DFT results

Crystal & Symmetry & Method & Compression modulus [GPa] \\
\hline
orthorhombic CoCrMoO$_{4}$ & Imma & r²SCAN+U & 179 \\